Simulation summary

r²SCAN predicts that Sc2AlO3(BO3) (space group C2/m) (temperature: 300) has a 4ph scattering rate Γ_4ph normalised by the total rate for heat-carrying modes at 300 K (BTE with r2SCAN force constants) of 7 % and a phonon mean free path at 50% cumulative lattice thermal conductivity at 300 K (BTE, r2SCAN) of 23.8 nm.
r2SCAN+rVV10 predicts that ZrGeTe4 (space group Cmc21) has a conduction-band effective mass of 0.41 m_e.
r²SCAN predicts that NaMgSeCl (space group Pmc21) has a static relative permittivity of 5.1.
r2SCAN+rVV10 gives Mg2PCl (space group I-42d) an E_form of -1.14 eV per atom.